NdMg₂Ni₉ (R3̄m)
functional: r²SCAN
bulk modulus: 144 GPa

NiRuGa₂ (Fm3̄m)
functional: r²SCAN
bulk modulus: 201 GPa

SrLaAgSe₃ (P2₁/m)
functional: r2SCAN+rVV10
bulk modulus: 36 GPa

ScHfRuCu (P4mm)
functional: r²SCAN
bulk modulus: 137 GPa

SrSn₃Se₄ (Cmmm)
functional: r2SCAN+rVV10
bulk modulus: 53 GPa

Sr₃Al₂Si₄ (C2/m)
functional: r²SCAN
bulk modulus: 55 GPa

CrHPO₃·2H₂O (P2₁2₁2₁)
functional: r2SCAN+U
bulk modulus: 48 GPa

YScTe₂ (P3̄m1)
functional: r2SCAN+rVV10
bulk modulus: 68 GPa

ZnRu2O6 (P321)
functional: r²SCAN
bulk modulus: 226 GPa

PdPt₃S₄ (P4₂/m)
functional: r²SCAN
bulk modulus: 155 GPa

Sc₂GeTe₄ (C2/m)
functional: r2SCAN+rVV10
bulk modulus: 43 GPa

C2H8CdCl2N4S2 (Pmn21)
functional: r2SCAN+rVV10
bulk modulus: 19 GPa